First-principles data

[DFT (r2SCAN)] S2 Se1 Te1 Zn4 (Cm): hole mass (harmonic mean over directions) = 0.362 m_e